DFT results

r²SCAN gives a self-supporting film (orientation (112), thickness 0.23 nm) of titanium trialuminide (space group I4/mmm) (D022 structure, 1 atomic layer, 300 K, current along [11-1]) (remark: not checked against measurements; magnetic here, unlike the bulk, perhaps spuriously) a ballistic electrical conductance per unit transverse length of 2.73 G₀/nm, a G_ballistic/A of 0.926 ×10¹⁵ S/m², a bulk-normalized ballistic conductance per area of 1.79, a conductivity ratio σ/σ_bulk assuming equal, constant relaxation times of 1.83 and a majority-spin fraction of the ballistic conductance of 62 %.